{"formula": "yttrium indium gallium oxide (YIn₂GaO₆)", "sg": "#187", "xc": "rVV10", "effective mass of electrons [m_e]": 0.19}
{"formula": "rocksalt gadolinium(III) nitride", "case": "at a pressure of 12 GPa", "xc": "DFT-PBEsol", "remark": "without LO-TO splitting", "top zone-centre optical mode [cm^-1]": 223}
{"formula": "indium gallium aluminum phosphide (In₂GaAl₃P₆)", "sg": "#8", "xc": "PW91", "hole effective mass m_h* harmonically averaged over directions [m_e]": 0.265}
{"formula": "HgZnSeTe", "sg": "P3m1", "xc": "DFT-PBEsol", "volume [Å³/atom]": 28}